V2O3F in Imma, no. 74 / r2SCAN+U and HSE06 / electronic permittivity 5.56 / ionic permittivity 10.1 / refractive index 2.36 / birefringence 0.172 / reflectance below the gap 0.164 / electronic polarisability 9.08 Å³ per formula unit